Calculated properties

At the GGA-PBEsol level, a (110) film of Sn (~10 Å thick, outermost Sn replaced by Ge) shows a mean distance to the nearest neighbour of 2.826 Å, a height between the outermost atoms of 7.640 Å and a distance from a replaced site to the nearest atom of the rest of the film of 2.761 Å.